Computed values

trigonal GePbC [P-3m1], (11-20) face, t_film = 7.7 Å / DFT (PBEsol) (remark: doubtful) / average DOS within approximately ±0.2 eV of the Fermi level: 0.518 states/eV per atom
NbW3S3Se5 [P3m1], neutral Nb-on-W antisite (site 3 of 3), 36-atom cell, from the pure elements / MS-PBEl (remark: doubtful: it includes the strain energy of another functional's geometry) / E_form: -0.9 eV